First-principles data

r2SCAN+rVV10 predicts that CrCuP₂Se₆ (C2, monoclinic) has an intralayer electron effective mass of 1.4 m0, a m*_DOS (electrons) of 1.6 m0, a conduction band effective density of states Nc at room temperature of 5.2e+19 cm^-3, an energy offset of the next same-spin conduction band of 0.18 eV, an energy offset to the CBM of the other spin channel of 0.27 eV and an effective hole mass of 1.2 m0.